First-principles data

| compound | system | theory | remark | result |
|---|---|---|---|---|
| bilayer of MoSiGeN4 (N-Ge-N-Mo-N-Si-N from the bottom) on WSi2N4 in AbBcBbA CaAbAaC stacking | stacking listed bottom to top, anions in uppercase, layers strained to a common in-plane lattice constant | r²SCAN+rVV10 | not checked against measurements | valence band maximum relative to the vacuum above (at Γ) -4.650 eV; share of the valence band maximum on layer 1 from the bottom 99 %; share of the valence band maximum on layer 2 from the bottom 1 %; conduction band minimum relative to the vacuum above (at K) -3.688 eV; share of the conduction band minimum on layer 1 from the bottom 0.00 %; share of the conduction band minimum on layer 2 from the bottom 100 % |
| HfSSe (Se-Hf-S from the bottom) on HfSe2 bilayer in AbC BcA stacking | stacking listed bottom to top, anions in uppercase, layers strained to a common in-plane lattice constant | rev-vdW-DF2 with spin-orbit coupling | not checked against measurements; rough, as the gap is nearly or fully closed | valence band maximum relative to the vacuum above (at Γ) -5.359 eV; share of the valence band maximum on layer 1 from the bottom 99 %; share of the valence band maximum on layer 2 from the bottom 1 %; conduction band minimum relative to the vacuum above (at M) -5.239 eV; share of the conduction band minimum on layer 1 from the bottom 49 %; share of the conduction band minimum on layer 2 from the bottom 51 % |
| parallel bilayer of CdI2-type ZnBr2 on SnS2 in AbC BcA stacking | stacking listed bottom to top, anions in uppercase, layers strained to a common in-plane lattice constant | optB86b-vdW | not checked against measurements | valence band maximum relative to the vacuum above -6.852 eV; conduction band minimum relative to the vacuum above -5.359 eV |
| bilayer of GaSe-type GaInSe2 (Se-In-Ga-Se from the bottom) on SnSe2 in AbC AccA stacking | stacking listed bottom to top, anions in uppercase, layers strained to a common in-plane lattice constant | HSE06 on r²SCAN+rVV10 geometries | not checked against measurements | valence band maximum relative to the vacuum above (at 0.25 of the way from Γ to K) -6.152 eV; share of the valence band maximum on layer 1 from the bottom 24 %; share of the valence band maximum on layer 2 from the bottom 76 %; conduction band minimum relative to the vacuum above (at M) -4.791 eV; share of the conduction band minimum on layer 1 from the bottom 97 %; share of the conduction band minimum on layer 2 from the bottom 3 % |
| 1L-ZrS2 on polar 1L-CuInP2Se6 | (√3×√3)R30° on (1×1), polar layer strained to fit, with ZrS2 on its Cu-free face and its dipole pointing away from that face | r²SCAN+rVV10 | not checked against measurements | valence band maximum relative to the vacuum above (at Γ in the supercell's folded zone) -6.011 eV; share of the valence band maximum on layer 1 from the bottom 100 %; share of the valence band maximum on layer 2 from the bottom 0.00 %; conduction band minimum relative to the vacuum above (at M in the supercell's folded zone) -5.296 eV; share of the conduction band minimum on layer 1 from the bottom 2 %; share of the conduction band minimum on layer 2 from the bottom 98 % |
| bilayer of GaSe-type Ga2SeTe (Se-Ga-Ga-Te from the bottom) in AbbA CaaC stacking | atomic planes listed from the bottom, A/B/C for anions and a/b/c for cations | HSE06 on r²SCAN+rVV10 geometries | not checked against measurements | valence band maximum relative to the vacuum above (at Γ) -5.241 eV; share of the valence band maximum on layer 1 from the bottom 100 %; share of the valence band maximum on layer 2 from the bottom 0.00 %; conduction band minimum relative to the vacuum above (at Γ) -3.545 eV; share of the conduction band minimum on layer 1 from the bottom 19 %; share of the conduction band minimum on layer 2 from the bottom 81 % |
| parallel bilayer MgBr2 with AbC BcA stacking | atomic planes listed from the bottom, A/B/C for anions and a/b/c for cations | optB86b-vdW | not checked against measurements | valence band maximum relative to the vacuum above -7.441 eV; conduction band minimum relative to the vacuum above -2.831 eV |
| bilayer of WSiGeN4 (N-Ge-N-W-N-Si-N from the bottom) on WSiGeN4 (N-Si-N-W-N-Ge-N from the bottom) in AbBcBbA BcCaCcB stacking | atomic planes listed from the bottom, A/B/C for anions and a/b/c for cations | DFT (LDA) | not checked against measurements | valence band maximum relative to the vacuum above -5.011 eV; conduction band minimum relative to the vacuum above -3.541 eV |
| 6-layer stack of BN in Ab Bc Ab Ca Bc Ca stacking | atomic planes listed from the bottom, A/B/C for anions and a/b/c for cations | optB86b-vdW | not checked against measurements | valence band maximum relative to the vacuum above -5.916 eV; conduction band minimum relative to the vacuum above -1.882 eV |
| bilayer of H-MoSTe (Te-Mo-S from the bottom) on H-MoSTe (S-Mo-Te from the bottom) in AbA BcB stacking | atomic planes listed from the bottom, A/B/C for anions and a/b/c for cations | rev-vdW-DF2 | not checked against measurements | valence band maximum relative to the vacuum above -6.115 eV; conduction band minimum relative to the vacuum above -5.189 eV |
| PtSSe (Se-Pt-S from the bottom) on HfS2 bilayer in AbC BcA stacking | stacking listed bottom to top, anions in uppercase, layers strained to a common in-plane lattice constant | r²SCAN+rVV10 | not checked against measurements | valence band maximum relative to the vacuum above (at 0.41 of the way from Γ to K) -6.666 eV; share of the valence band maximum on layer 1 from the bottom 1 %; share of the valence band maximum on layer 2 from the bottom 99 %; conduction band minimum relative to the vacuum above (at M) -5.838 eV; share of the conduction band minimum on layer 1 from the bottom 99 %; share of the conduction band minimum on layer 2 from the bottom 1 % |
| a bilayer of MoSSe (Se-Mo-S from the bottom) on MoSSe (S-Mo-Se from the bottom) in AbA BcB stacking | at +4% biaxial strain, sites lettered from the bottom, anions in capitals | optB86b-vdW | not checked against measurements | valence band maximum relative to the vacuum above -5.817 eV; conduction band minimum relative to the vacuum above -5.153 eV |
| an SnS-type monolayer of Ge2STe (Ge and S above, Ge and Te below) | relaxed from a polar start | r²SCAN+rVV10 | not checked against measurements; another form is lower than the polar one | valence band maximum relative to the vacuum above (at 0.80 of the way from Γ to X) -4.581 eV; conduction band minimum relative to the vacuum above (at Y) -3.423 eV |
| 1L MgCl2 on 1L SnS2 with parallel alignment and AbC-AbC stacking order | stacking listed bottom to top, anions in uppercase, layers strained to a common in-plane lattice constant | optB86b-vdW | not checked against measurements | valence band maximum relative to the vacuum above -6.755 eV; conduction band minimum relative to the vacuum above -5.245 eV |
| a bilayer of GaSe-type Ga2SSe (Se-Ga-Ga-S from the bottom) on GaS in AbbA BaaB stacking | sites lettered from the bottom, anions in capitals, strained to a common lattice | rev-vdW-DF2 | not checked against measurements | valence band maximum relative to the vacuum above -6.204 eV; conduction band minimum relative to the vacuum above -4.456 eV |
| antiparallel bilayer of WGe2N4 in AbBcBbA BaAcAaB stacking | atomic planes listed from the bottom, A/B/C for anions and a/b/c for cations | rev-vdW-DF2 | not checked against measurements | valence band maximum relative to the vacuum above -5.448 eV; conduction band minimum relative to the vacuum above -4.244 eV |